Simulation summary

Within LAK on r2SCAN geometries, a metal with a share of the trapped electrons at interstitial H (charge -1; with two electrons trapped on metals) in amorphous multicomponent oxide with In, Ga and Zn cations in a mole ratio of 1:1:2 (remark: such values missed their lab check; a learned potential made the glass; some sites may ionize in a larger cell; most sites include a lasting rearrangement of the glass; most sites are probably less stable than at charge +1) is found to have a size of the quadrupole coupling C_Q of ⁶⁷Zn (mean over 11 sites where that is Zn) of 22.3 MHz, a size of the quadrupole coupling C_Q of ⁶⁷Zn (lowest of 11 sites where that is Zn) of 12.4 MHz, a size of the quadrupole coupling C_Q of ⁶⁷Zn (highest of 11 sites where that is Zn) of 31.1 MHz and a scatter (1σ) of the size of the quadrupole coupling C_Q of ⁶⁷Zn (over 11 sites where that is Zn) of 6.5 MHz.
Within HSE06 on r2SCAN geometries, a metal with a share of the trapped electrons at an O vacancy (charge 0) in non-crystalline In-Zn oxide of metal composition In:Zn = 1:3 (remark: such values missed their lab check; a learned potential made the glass; some sites may ionize in a larger cell; some sites aren't minima in HSE06; some sites include a lasting rearrangement of the glass) is found to have a size of the quadrupole coupling C_Q of ⁶⁷Zn (mean over 16 sites where that is Zn) of 23.9 MHz, a size of the quadrupole coupling C_Q of ⁶⁷Zn (lowest of 16 sites where that is Zn) of 9.5 MHz, a size of the quadrupole coupling C_Q of ⁶⁷Zn (highest of 16 sites where that is Zn) of 46.2 MHz and a scatter (1σ) of the size of the quadrupole coupling C_Q of ⁶⁷Zn (over 16 sites where that is Zn) of 13.4 MHz.
Within HSE06 on r2SCAN geometries, the nearest metal to an H on metal at an O vacancy holding one H (charge +1) in amorphous multicomponent oxide with In, Ga and Zn cations in a mole ratio of 3:1:2 (remark: such values missed their lab check; a learned potential made the glass; some sites include a lasting rearrangement of the glass) is found to have a size of the quadrupole coupling C_Q of ⁶⁷Zn (mean over 9 sites where that is Zn) of 18.8 MHz, a size of the quadrupole coupling C_Q of ⁶⁷Zn (lowest of 9 sites where that is Zn) of 7.4 MHz, a size of the quadrupole coupling C_Q of ⁶⁷Zn (highest of 9 sites where that is Zn) of 35.0 MHz and a scatter (1σ) of the size of the quadrupole coupling C_Q of ⁶⁷Zn (over 9 sites where that is Zn) of 8.0 MHz.
A metal with a share of the trapped electrons at interstitial H (charge -1; with two electrons trapped on metals) in am-InGaZnO4 was studied in r2SCAN (remark: such values missed their lab check; a learned potential made the glass; some sites may ionize in a larger cell; some sites aren't minima in HSE06; most sites include a lasting rearrangement of the glass; most sites are probably less stable than at charge +1), where its size of the quadrupole coupling C_Q of ⁶⁷Zn (mean over 24 sites where that is Zn) equals 22.6 MHz, its size of the quadrupole coupling C_Q of ⁶⁷Zn (lowest of 24 sites where that is Zn) equals 12.1 MHz, its size of the quadrupole coupling C_Q of ⁶⁷Zn (highest of 24 sites where that is Zn) equals 47.0 MHz, its scatter (1σ) of the size of the quadrupole coupling C_Q of ⁶⁷Zn (over 24 sites where that is Zn) equals 8.5 MHz and its size of the quadrupole coupling C_Q of ⁶⁷Zn (mean over the 20 sites where it's bonded to 3 O) equals 22.7 MHz.